Simulation summary

| Formula | Symmetry | Method | Minimum manganese–sulfur bond distance d$_{min}$ [Å] | Minimum indium–sulfur bond distance d$_{min}$ [Å] | Minimum bismuth–sulfur bond distance d$_{min}$ [Å] |
|---|---|---|---|---|---|
| BiMnIn$_2$S$_6$ | P2$_1$/m | r2SCAN+rVV10 | 2.26 | 2.55 | 2.64 |